DFT results

Task: estimate the r2SCAN+rVV10 result for the etch step (*Si)SiF3 + HF(g) → *SiH + SiF4(g) (HF breaking the last Si-Si back bond; once the site has reacted with 2 HF) on H-terminated Si(110) (one H per surface Si atom) (1.25 nm² cell) (remark: may include the relief of strain in an etched pit).
Answer: equilibrium length of the product's new Si-H bond 1.49 angstrom